Simulation summary

Crystal & Symmetry & Case & Method & Result \\
\hline
ULi$_{3}$O$_{4}$ & I4/mmm, tetragonal & gap: HSE06, wavelength: 589, thickness: 500 & r2SCAN with independent particles and HSE06's gap & absorption coefficient at 589 nm 0.00 per μm; limiting solar efficiency of a film 500 nm thick 0.0 %; electronic permittivity by independent particles 3.63; Abbe number 45.5 \\
Ni$_{2}$SiO$_{4}$ & Fd$\bar{3}$m, cubic & gap: HSE06, wavelength: 589, thickness: 500 & r2SCAN+U with independent particles and HSE06's gap & absorption coefficient at 589 nm 0.00 per μm; limiting solar efficiency of a film 500 nm thick 0.0 %; electronic permittivity by independent particles 3.59; Abbe number 44.4 \\
TiV2O4 & Fd-3m & gap: own, wavelength: 589, thickness: 500 & r2SCAN+U with independent particles and r2SCAN+U's gap & absorption coefficient at 589 nm 20.22 per μm; limiting solar efficiency of a film 500 nm thick 29.7 %; electronic permittivity by independent particles 7.11 \\
double perovskite barium manganese tungstate & No. 225 & gap: HSE06, wavelength: 589, thickness: 500 & r2SCAN+U with independent particles and HSE06's gap & absorption coefficient at 589 nm 0.00 per μm; limiting solar efficiency of a film 500 nm thick 1.4 %; electronic permittivity by independent particles 4.53; Abbe number 23.7 \\